Simulation summary

According to optB86b-vdW on r2SCAN geometries, dissolved K in TiSi (Pnma, No. 62) (element-rich limits at μi = μi(pure element) or where a vacancy formation energy reaches zero, other compounds neglected) (remark: the same calculation in r2SCAN missed its lab check; this route is in doubt) has an equilibrium activation energy for diffusion by the Si vacancy mechanism, relative to its most stable site (Ti-rich limit) of 1.97 eV and an equilibrium activation energy for diffusion by the Si vacancy mechanism, relative to its most stable site (Si-rich limit) of 5.87 eV.